First-principles data

## BaMg(SO4)2 (R-3), 600 K
r²SCAN results
lattice contribution to the thermal conductivity: 1.5 W/mK
phonon thermal conductivity of the isotopically pure crystal: 1.5 W/mK
phonon thermal conductivity κph in grains of size 100 nm: 1.3 W/mK
thermal diffusivity of the lattice: 0.52 mm²/s
heat capacity at constant volume (Cv): 2.80 MJ/(m³ K)
Cv-weighted anharmonic phonon linewidth as % of frequency: 5.2

## AgCd2GaSe2S2 (Cm)
r2SCAN+rVV10 and r2SCAN results
remark: signs depend on the cell's orientation
d11: 3.3 pC/N
d12: 3.5 pC/N
d13: -4.3 pC/N
d15: -11.1 pC/N
d24: -2.6 pC/N
d26: 19.2 pC/N

## CrS2 (R3m), 300 K
r2SCAN+rVV10 results
κL ∥ a (within one 100 nm grain): 35 W/mK
b-axis κph within one 100 nm crystallite: 35 W/mK
c-axis lattice thermal conductivity of a single 100 nm grain: 1.3 W/mK

## GeAsSe (Pnna), conduction-band electrons
r2SCAN + spin-orbit coupling results
thermopower S with 1e+18 carriers/cm³ at 600 K: -648 uV/K
thermopower S with 1e+19 carriers/cm³ at 600 K: -450 uV/K
thermopower S with 1e+20 carriers/cm³ at 600 K: -260 uV/K
thermopower S with 1e+21 carriers/cm³ at 600 K: -95 uV/K